Computed values

Within r2SCAN, B20 iron monogermanide (2 0 1) is found to have a surface energy of 1.15 J/m2.
Within r2SCAN, Ga3ZnNd (1 1 2) (I4mm, tetragonal) is found to have a surface energy of 0.77 J/m2.
Ta2Mg3O8 (1 0 1) (I41/a, tetragonal) was studied in r2SCAN, where its surface energy equals 1.10 J/m2.
Within r2SCAN, the (112) surface of MgGa2GeN4 (I-42m) (remark: may be polar) is found to have a surface energy of 2.61 J/m2.